Computed values

Formula, Space group, Functional, Remark, Highest phonon wavenumber at q = 0 (without LO–TO splitting) [1/cm]
AgCu5Sn2, #6, MACE-MPA-0 (machine-learned potential), without LO-TO splitting, 182